Calculated properties

Compound & System & Theory & Remark & Activation energy of the reaction from the adsorbed state, from the local Arrhenius slope at 250 °C [eV] & log10 of the pre-exponential factor for the reaction from the adsorbed state in s⁻¹ at 250 °C & log10(k/s⁻¹) from the adsorbed state at 250 °C & log10(k_rev/s⁻¹) at 250 °C & log10 of the reaction probability per impingement at T = 250 °C \\
\hline
amorphous SiO2 with 4.1 OH/nm² & reaction [C4H10O3P]* + Ru(dmbd)(CO)3 → [C4H10O3P]Ru(dmbd)(CO)2* + CO (Ru(dmbd)(CO)3 = tricarbonyl(2,3-dimethylbutadiene)ruthenium) at a full inhibitor layer of butylphosphonic acid (bound by BuPO3H2 + OH* → PC4H10O3* + H2O; 3.4 per nm²), 1.45 nm² cell, gas at 10 Pa & transition-state theory on r2SCAN+rVV10 & not checked against measurements; an unconfirmed saddle; one patch of a glass that a learned potential made; the slab has a lower form; with estimated vibrations & 1.42 & 13.6 & -0.1 & 11.0 & -13.9 \\